DFT results

When Ca2AsF (No. 59) is calculated with DFT (PBEsol), the ΔH_f is -2.19 eV atom⁻¹.